Computed values

Calculations on a (311)-oriented fcc Pt surface (7.1 Å film) with r²SCAN yield a density of states within about 0.2 eV of the Fermi level of 1.536 states/eV per atom.